Calculated properties

1. W3MoS6Se2 [Imm2], Te substituting for Se, 1 in 4: rVV10 substitution energy 0.91 eV